Computed values

crystal; case; functional; remark; result
clean 2×2-reconstructed AlN(0001) with aluminum adatoms; neutral Y atom on Al's site, 1.00 nm² surface cell; RPBE//r²SCAN+rVV10; "r2SCAN+rVV10 missed its lab check; includes a rearrangement of the surface"; "segregation energy from the fifth atomic layer to an adatom's place (negative if favourable) -0.73 eV; segregation energy from the fifth atomic layer to the top atomic layer (a site that bears an adatom) (negative if favourable) -1.37 eV; segregation energy from the fifth atomic layer to the top atomic layer (a threefold site) (negative if favourable) -2.94 eV; energy change on moving the atom from the fifth to the third atomic layer, negative if favourable -0.16 eV"
clean GaN(0001)-2×2 with Ga adatoms; neutral Y atom on Ga's site, 1.05 nm² cell; HSE06-D3(BJ)//r²SCAN+rVV10; "r2SCAN+rVV10 missed its lab check; includes a rearrangement of the surface; the dopant has lost some of that site's bonds"; energy change on moving the substituent from the fifth atomic layer to an adatom's place (negative if favourable) 1.75 eV